| formula | symmetry | method | remark | isotropic shear modulus μ (Hill approximation) [GPa] | Young's modulus (Voigt–Reuss–Hill average) [GPa] | C11 [GPa] | C12 [GPa] | C13 [GPa] | C33 [GPa] |
|---|---|---|---|---|---|---|---|---|---|
| rhombohedral Cd3In intermetallic | R-3m | MACE-MPA-0 (machine-learned potential) | doubtful: it relaxed to a cell whose proportions differ from the given one's by over 8% | 2.72 | 7.95 | 41.55 | 35.20 | 34.83 | 35.38 |